Simulation summary

When CaSnGeO5 [C2/c] is calculated with an optimally tuned hybrid (PBE-based), the tuned percentage of short-range HF exchange is 27.0 % and the Wannier function spread (tuning orbital) is 0.93 Å².
We ran an optimally tuned hybrid (PBE-based) on ThTa2O7 [C2/m] and found that its tuned percentage of short-range HF exchange is 24.6 % and its Wannier function spread (tuning orbital) is 1.09 Å².
When KNa2CuO2 (potassium sodium copper oxide) [I4mm, tetragonal] is calculated with an optimally tuned hybrid (PBE-based), the tuned percentage of short-range HF exchange is 26.4 % and the Wannier function spread (tuning orbital) is 2.44 Å².
When LiZnPS4 [I-4] is calculated with an optimally tuned hybrid (PBE-based), the tuned percentage of short-range HF exchange is 32.8 % and the Wannier function spread (tuning orbital) is 1.88 Å².
We ran an optimally tuned hybrid (PBE-based) on AlGeSe3 [P-31m, trigonal] and found that its tuned percentage of short-range HF exchange is 32.6 % and its Wannier function spread (tuning orbital) is 2.55 Å².
We ran an optimally tuned hybrid (PBE-based) on Tl2CdTe2 [P21/c] and found that its tuned percentage of short-range HF exchange is 25.3 % and its Wannier function spread (tuning orbital) is 6.38 Å².
When CaNb2O6 [Pbcn] is calculated with an optimally tuned hybrid (PBE-based), the tuned percentage of short-range HF exchange is 23.8 % and the Wannier function spread (tuning orbital) is 1.08 Å².
We ran an optimally tuned hybrid (PBE-based) on Ga2Zn3CdAg2S8 [P1, triclinic] and found that its tuned percentage of short-range HF exchange is 30.1 % and its Wannier function spread (tuning orbital) is 2.16 Å².